{"compound": "bare (111) facet of bixbyite-structured Y2O3", "system": "reaction Y* + 3 HCl(g) + NH3(g) → Y vacancy holding 3 H + YCl3(NH3)(g) at a top Y atom (originally bonded to 5 O), surface area of 1.94 nm² per cell", "method": "HSE06-D3(BJ)//r²SCAN+rVV10", "remark": "not checked against measurements", "overall reaction energy per atom removed [eV]": -1.69}